First-principles data

crystal	symmetry	system	method	remark	result
F-decorated O vacancy near the interface of amorphous SiO2 on amorphous InGaZnO4 (interface model 2)	-	a-InGaZnO4 side of interface 1, d = 0.5 Å	HSE	one site in one model; includes a wider rearrangement of the stack; not checked against measurements	energy gain on capture of a free F atom (positive if bound) without change of the charge state +1 6.20 eV
the gas-phase dissociative electron attachment e⁻ + PhPO3H2 → C6H6O3P⁻ (SMILES [O]P(=O)(O)c1ccccc1) + H	-	parent molecule: phenylphosphonic acid	PBE0-D3(BJ)//ωB97X-D3(BJ)	not checked against measurements	thermochemical reaction threshold ΔE(0 K) 0.61 eV
amorphous HfO2 with 6.7×10¹⁴ OH/cm²	-	dimethylbis(methylcyclopentadienyl)hafnium adsorbed on a full inhibitor layer of acetic acid (bound by AcOH + OH* → C2H3O2* + H2O; 6.7 per nm²), less one molecule per cell,, A = 1.19 nm² per cell	HSE06-D3(BJ)//r2SCAN+rVV10	not checked against measurements; one patch of a glass that a learned potential made	ΔE_ads for the molecularly adsorbed state (negative = stable) -0.83 eV
InGaZnO4 (amorphous, quench rate = 3 K/ps)	-	In atom (bonded to 5 O; to 6 O without the defect; 2.41 Å from the defect) at an O vacancy holding one H (charge +1; as H on metal; the missing O was bonded to 2 In and 1 Ga; nearest metals Ga at 1.9 Å, In at 2.0 Å, In at 2.4 Å, Ga at 3.3 Å and Zn at 3.4 Å)	r²SCAN	such values missed their lab check, which had only other elements; a learned potential made the glass	¹¹⁵In quadrupolar coupling constant C_Q -344 MHz; electric field gradient asymmetry parameter 0.76
clean (111) surface of copper	-	C atom (in C5O5W; bonded to O and W, and to Cu of the surface; one of 2 alike) of reacted W(CO)6 (split into C5O5W (on Cu) and CO (on Cu)), surface coverage 1.14 nm⁻²	r2SCAN ΔSCF on r2SCAN+rVV10 geometries	its lab check passed, but had no case like this; other products may be lower	C 1s core-level binding energy (CLBE, Fermi-level reference, aligned to one measured peak) 285.99 eV
silicon(IV) oxide (SiO2)	-	O recoil, α-quartz structure, PKA coordinated by 2 Si, 180-atom supercell, T = 0 K, recoil direction ~3° from [000-1] and 45° from the direction to a bonded neighbor, impact parameter 1.2 Å to the Si atom 1.1 Å ahead, single trajectory at a PKA energy of 20.6 eV	r2SCAN molecular dynamics	-	time to peak potential energy 58.2 fs; distance between the recoiling atom and its original site at the time of maximum PE 3.49 Å; minimum O–O pair separation r_min attained in the simulation box 1.83 Å; d_min(O–Si) reached in the cell 1.32 Å; minimum Si–Si pair separation r_min attained in the simulation box 2.49 Å
ruthenium monoaluminide (RuAl)	Pm-3m, No. 221	vacancy-mediated Ag diffusion, Al sublattice, paired with V_Al, rich limits at the elemental references or the onset of spontaneous vacancy formation, other compounds not considered	PBEsol on r2SCAN geometries	the same calculation in r2SCAN missed its lab check; a structure wasn't relaxed in its final electronic state; a lower, disordered structure isn't counted; an upper bound; the vacancy wasn't relaxed in its final electronic state; diffusion in real samples may be far faster	activation energy of diffusion with equilibrium vacancies, Ru-rich 5.66 eV; activation energy of diffusion with equilibrium vacancies, Al-rich 6.91 eV
*CHNC(CH₃)NC → *CNC(CH₃)NC + *H on the Co/Si-terminated CoSi(100) facet	-	-	harmonic transition-state theory on rev-vdW-DF2	this method missed its lab check on barriers	log10 of the forward rate constant in s⁻¹ at 200 °C 6.8; log10 of the forward rate constant in s⁻¹ at 300 °C 8.0; log10 of the forward rate constant in s⁻¹ at 400 °C 8.9; lg(k_rev/s⁻¹) at 300 °C, site-normalised, unit coverages 9.1